First-principles data

orthorhombic MoCaO3
functional: PBEsol
shear modulus: 76 GPa
Young's modulus: 200 GPa

HfSbTe (Immm)
functional: r2SCAN+rVV10
density: 9.44 g/cm³
energy above competing phases: -22 meV/atom
cohesive energy: 4.75 eV/atom
states at Fermi level: 0.15 per eV per atom

Zr2TiC2 (C2/m), (010) surface
functional: r2SCAN
work function: 3.15 eV

SiBrCl2 (C2/m)
functional: a fit to the RPA's screening (on r2SCAN's bands)
inverse range of the screening: 1.21 Å⁻¹